Simulation summary

The band of the skeletal bend at O bonded to Al, C and two Mo (mixed with the rock of CH3 bonded to C; one mode per cell) at the reacting site after the step AlMe2(OiPr) → AlMe(OiPr)* + Me* on bare Mo(110) (1.1 nm² cell) was studied in rev-vdW-DF2 (remark: not checked against measurements; the product may have lower forms), where its infrared intensity per cell for polarization perpendicular to the surface equals 1.8 km/mol.
Within HSE06-D3(BJ)//r2SCAN+rVV10, the etch step (*O)3Si(CH3) + HF(g) + HF(g) → (*O)3SiF + CH4(g) + HF(g) (HF replacing CH3, with a second HF as the proton's relay) on Si-CH3-terminated α-cristobalite SiO2(101) at 4.9 groups nm⁻² (1.63 nm² cell) (remark: r2SCAN+rVV10 missed its lab check on barriers) is found to have an E(TS) − E(adsorbed reactants) of 2.37 eV, an E(TS) − E(separated reactants) of 1.51 eV and a reverse activation energy relative to the adsorbed products of 3.40 eV.
Within GGA-PBEsol, Nb_2 on clean GaAs(110) (lowest form found, unreacted with the surface) (remark: the same calculation in r2SCAN+rVV10 missed its lab check; rests on an intact structure that is metastable against reacting with the surface) is found to have a per-atom dissociation energy of the supported cluster into isolated adatoms of 0.64 eV, a detachment energy of one atom to an isolated adatom of 1.28 eV and an energy per atom above the bulk-metal reference of 1.89 eV.
Within r2SCAN+rVV10, a surface Hf atom (bonded to 6 O, and to O of the adsorbate; 1.1 Å below the adsorbate-free surface's top heavy atom) beside adsorbed atomic O on surface-hydroxylated m-HfO2(001) (7.6 OH_br/nm²) (coverage 0.95 per nm²) is found to have a minimum bond distance r_min(Hf–O) of 2.05 angstrom, a distance from Hf to its farthest bonded O neighbor of 2.22 angstrom and a r(Hf_surf–O_ads) of 2.07 angstrom.
Within HSE06 hybrid DFT, an O vacancy with added H near the interface of amorphous HfO2 on amorphous SiO2 (2.0 Å into the amorphous HfO2 from interface 1) (remark: one site in one model) is found to have a net spin magnetic moment in charge state +1 of 0.00 μB, a d(H–Hf), shortest bond of the H atom, q = +1 of 2.137 angstrom and a q_IAO(H), charge state +1 of -0.34 e.
Within r2SCAN meta-GGA, a C–Cl defect pair (C_Al–Cl_O) in α-Al2O3 in R-3c (charge +1, C1 symmetry) is found to have a shortest C–O bond length at the defect of 1.357 angstrom and a net μ_spin of 1 μB.
Within optB88-vdW//rev-vdW-DF2, the surface reaction CH2CHCH(CH2)O_ads → CH2CCH(CH2)O_ads + H_ads on single-crystal Ir(100) (remark: the same calculation in rev-vdW-DF2 missed its lab check) is found to have an activation barrier relative to the adsorbed reactant of 0.59 eV.
Within rev-vdW-DF2, the surface reaction NH2N_ads → NH2_ads + N_ads on single-crystal Pt(111) (remark: this method missed its lab check) is found to have an activation barrier relative to the adsorbed reactant of 1.07 eV.
Within LAK on r2SCAN geometries, an O atom (bonded to 2 In and 1 Ga at 1.84 to 2.28 Å) in amorphous In-Ga-O with In:Ga = 1:2 (defect-free, quenched sample 6) (remark: such values missed their lab check; a learned potential made the glass) is found to have a ¹⁷O quadrupolar coupling constant C_Q of 4.63 MHz.
Within r2SCAN meta-GGA, a Ti vacancy in a stack of monoclinic HfO2(010) between TiN(001) electrodes with 7.5 more O per nm² (in the electrode's outer plane at interface 1, at a site bonded to 5 N + 1 O, 9.4×10¹³ per cm²) (remark: one site in one model; includes another atom's leaving its site; includes a wider rearrangement of the stack; another form of the defect shifts it differently; only its sign was checked against measurements) is found to have an electron Schottky barrier shift (positive if the effective work function rises) of -0.11 eV.
The etch step (*Si)Si(OH)3 + H2O(g) + H2O(g) → *SiH + H2O(g) + Si(OH)4(g) (H2O breaking the last Si-Si back bond, with a second H2O as the proton's relay; once the site has reacted with 2 H2O) on silicon (100)-(2×1) with a single hydrogen on each dimer atom (1.18 nm² cell) was studied in r2SCAN+rVV10, where its ZPE correction to ΔE_coads of both molecules before reaction equals 0.20 eV and its change in zero-point energy from the separated reactants to the separated products equals -0.01 eV.
a single F atom adsorbed on free-standing monolayer 2H-MoS2 under −2% biaxial strain was studied in dielectric-dependent range-separated hybrid r2SCAN (remark: such values missed their lab check), where its E(+1/0) - E_VBM equals 0.98 eV, its E_CBM - E(+1/0) equals 2.03 eV, its ε(+1/0) − E_vac equals -5.59 eV, its E(0/-1) - E_VBM equals 1.63 eV, its E_CBM - E(0/-1) equals 1.39 eV and its ε(0/-1) − E_vac equals -4.95 eV.
Within r2SCAN+rVV10, Pbcn-phase HfO2 with Si and Sn substituting 3.12% and 3.12% of the cations, respectively (stress-free, one quasi-random Hf30SiSnO64 cell) (remark: not checked against measurements) is found to have a calculated band gap Eg (counting any defect levels) of 4.89 eV.
Within r2SCAN with semicore states, an O atom (bonded to 1 In and 3 Zn at 1.94 to 2.11 Å) in amorphous In-Zn-O with In:Zn = 1:2 (defect-free, quenched sample 6) (remark: such values missed their lab check; a learned potential made the glass) is found to have a ¹⁷O quadrupolar coupling constant C_Q of 1.66 MHz.
The reaction Al-N + CH3OH → Al-OCH3 + H-N of one molecule with one Al-N bond in amorphous AlN (at one 1.92 Å bond picked as typical, with the attacked Al bonded to 4 N, and the leaving N to 4 Al at angles of 102°, 106° and 124° to the bond) was studied in r2SCAN+rVV10 (remark: a learned potential made the glass; other bonds change too; the molecule falls apart with no barrier; the attacked bond doesn't fully break), where its ZPE correction to ΔE_rxn (relative to the separated gas molecule and glass) equals 0.16 eV.
Within DD-PBE0 on HSE06 geometries, Ca on Ga's site next to interstitial F in wurtzite GaN in P63mc (charge -1, spin 1/2, about C1 symmetry, nucleus: Ca with 1 F at 2.19 Å and 4 N at 2.22 to 2.40 Å, part of the defect, 2.4 Å from the atom with the most spin) (remark: the sign means little, as η is near 1) is found to have an eQV_zz/h for ⁴³Ca of 3.73 MHz.
The band of the antisymmetric Pt-C stretch of CH3 bonded to Pt (mixed with the skeletal bend at CH bonded to two C and Pt; 3 modes per cell) at the reacting site after the step Pt(MeCp)Me3 → C9H15Pt* + H* (Pt(MeCp)Me3 dissociates at a C-H bond of the ring's methyl) on Ru(0001)-(2×2)-O (hcp hollow, 1/4 ML) (1.0 nm² cell) was studied in rev-vdW-DF2 (remark: the product may have lower forms), where its avg. bond length (stretching bonds) equals 2.065 angstrom.
A Ga atom (bonded to 5 O; 3.89 Å from the defect) at an O vacancy holding one H (charge +1; as H on metal; the missing O was bonded to 3 Ga; nearest metals Ga at 1.9 Å, Ga at 2.2 Å, Ga at 2.5 Å, Ga at 3.4 Å and Ga at 3.4 Å) in amorphous In-Ga-O with In:Ga = 1:5 was studied in r2SCAN meta-GGA (remark: not checked against measurements; a learned potential made the glass; includes a lasting rearrangement of the glass; without the cell's charged background, about 0.2 eV higher per unit of positive charge; with the core hole its sign may differ), where its Ga 1s binding energy shift without final-state effects, relative to the Ga average in the defect-free film equals -0.11 eV and its Ga 1s binding energy shift in the initial-state approximation, relative to the same atom without the defect equals 0.17 eV.
Within HSE06 ΔSCF, an Al atom (bonded to 5 O at 1.82 to 1.92 Å; 4.6 Å from the defect's centre; 2.2 Å into the amorphous Al2O3 from the interface) at an O vacancy with added H (charge +3; 2.6 Å into the amorphous Al2O3 from the interface) in a stack of amorphous InGaZn4O7 with an amorphous Al2O3 overlayer (remark: atoms' shifts narrowly missed their lab check; one small model of the interface; includes a wider rearrangement of the stack; atoms move off their sites; the passivant doesn't stay bonded at the defect; the frozen core made Al's shifts 12% off in test molecules) is found to have a ΔEB(Al 2p) relative to the same atom in the defect-free system of 1.02 eV.
A Ga atom (bonded to 4 O; 3.72 Å from the defect) at an O vacancy with one H 2.7 Å away (charge -1; as H on metal; the missing O was bonded to 1 Ga and 2 Zn; the metals nearest to the vacant site are Ga at 1.4 Å, Zn at 1.8 Å, Ga at 2.9 Å, Zn at 3.4 Å and Ga at 3.7 Å) in low-density amorphous InGaZnO4 (5.53 g/cm³) was studied in r2SCAN meta-GGA (remark: not checked against measurements; a learned potential made the glass; metals trap two of the electrons, and in HSE06 such forms are almost never as stable as charge +1; without the cell's charged background, about 0.2 eV higher per unit of positive charge; with the core hole its sign may differ), where its Ga 1s binding energy shift without final-state effects, relative to the Ga average in the defect-free film equals -0.37 eV and its Ga 1s binding energy shift in the initial-state approximation, relative to the same atom without the defect equals 0.14 eV.
an isolated Sn adatom at the A-type step (square microfacet) of Rh(111) was studied in RPBE (remark: the same calculation in r2SCAN+rVV10 missed its lab check on metal adatoms), where its E_ads at the step foot (vs. free atom, negative = bound) equals -4.933 eV.
Within RPBE at r2SCAN's lattice, C on Si's site next to P on Si's site in 3C-SiC in F-43m (3C polytype, charge +1, Cs symmetry) is found to have an average distance between the defect C atom and 4 neighboring C atoms of 1.673 angstrom and an average distance between the defect P atom and 4 neighboring C atoms of 1.840 angstrom.
An In atom (bonded to 5 O; 2.50 Å from the defect) at interstitial H (charge -1; as a hydroxyl; nearest metals Zn at 2.4 Å, In at 2.5 Å, In at 2.5 Å, Ga at 2.7 Å and Ga at 2.7 Å) in amorphous InGaZnO_x (In/Ga/Zn molar ratio 2/3/1) was studied in LAK on r2SCAN geometries (remark: such values missed their lab check, which had only other elements; a learned potential made the glass; metals trap two of the electrons, and in HSE06 such forms are almost never as stable as charge +1), where its ¹¹⁵In quadrupolar coupling constant C_Q equals 132 MHz.
Within r2SCAN meta-GGA, an ordered alloy formed by replacing 1 out of every 16 Cu atoms with Zn in Cu in Fm-3m (neutral Cu15Zn cell of symmetry Im-3m, in tension along [110], other stresses relaxed) is found to have a transverse strain perpendicular to the loading direction and to [001] at 1% tensile strain of 0.2 %, a transverse strain perpendicular to the loading direction and to [001] at 2.5% tensile strain of 0.4 %, a transverse strain perpendicular to the loading direction and to [001] at 5% tensile strain of 0.9 %, a transverse strain perpendicular to the loading direction and to [001] at 6.2% tensile strain of 1.3 %, a transverse strain perpendicular to the loading direction and to [001] at 7.5% tensile strain of 1.7 % and a transverse strain perpendicular to the loading direction and to [001] at 8.1% tensile strain of 1.9 %.